Calculated properties

| crystal | symmetry | case | functional | remark | lowest optical phonon at the zone centre (negative if imaginary) [cm⁻¹] |
|---|---|---|---|---|---|
| CdLi2SiS2Te2 | C2, no. 5 | - | GGA-PBEsol | - | 52.06 |
| ZnLu2Ge2 | Immm, no. 71 | - | HSE | - | 67.48 |
| MgMnNb6 | Pm-3, no. 200 | - | GGA-PBEsol | - | 127.1 |
| Sn2Li2La3 | Immm, no. 71 | - | MACE-MPA-0 (machine-learned potential) | - | 28.52 |
| TiScP2 | R-3m, no. 166 | - | N12 | - | 227.8 |
| AgMnSc2C | P4/mmm, no. 123 | - | LDA | not the ground state; doubtful | 104.0 |
| PdSnSe4 | P21/c | - | rVV10 | - | 30.51 |
| RbAsCl4 | C2, no. 5 | - | GGA-PBEsol | - | 43.46 |
| NiCo8 | I4/mmm, no. 139 | - | EAM (force field) | - | 167.6 |
| Ti2WB2 | P4/mbm | - | r²SCAN | - | 149.1 |
| Al4NP2Sb | Amm2 | - | PET-OMat-S (machine-learned potential) | - | 51.70 |
| GaNiCo8Ta2 | P3m1, no. 156 | - | MACE-MPA-0 (machine-learned potential) | - | 52.54 |
| VFeCo6 | P-6m2 | - | r²SCAN | doubtful: the run may have ended in a false, metastable or unconverged electronic or spin state | -406.3 |
| Ru2BaAsP | I4mm, no. 107 | - | HSE | - | 76.75 |
| Pt5CoSi3 | I-4m2, no. 119 | - | GGA-PBEsol | - | 73.68 |
| AlAgCoTi | I-4m2, no. 119 | - | vdW-DF-cx | - | 86.77 |
| Zn6Au2CoTa3 | Cmmm, no. 65 | - | PET-OMat-S (machine-learned potential) | not the ground state | 54.84 |
| Al5GaInSb7 | R3m, no. 160 | - | GGA-PBEsol | - | 24.44 |
| W6Ti3Hf5 | Pm, no. 6 | - | PET-OMat-S (machine-learned potential) | - | 47.82 |
| CoFeSn2Zr2 | P4212, no. 90 | - | PET-OMat-S (machine-learned potential) | - | 63.11 |
| COSe | R3m, no. 160 | under biaxial strain of +4.5% in the (10-10) plane | HSE06+D3 | - | 63.05 |
| Pt3BaSi | P4/nmm, no. 129 | - | SevenNet-0 (machine-learned potential) | - | -43.81 |
| Co5Ga4Al | P4/mmm | - | PET-OMat-S (machine-learned potential) | - | 79.08 |
| C6HBr2N3O6 | C2, no. 5 | at 4.5 GPa | HSE06+D3(BJ) | - | 49.54 |